According to DFT (r2SCAN), In3RhMg (Cmcm) has an imaginary part of the interband dielectric function at 3 eV of 13 and an imaginary part of the interband dielectric function at 5 eV of 4.9.

According to DFT (r2SCAN), Ti8NiRh3 (P4/mmm) has an imaginary part of the interband dielectric function at 3 eV of 15 and an imaginary part of the interband dielectric function at 5 eV of 10.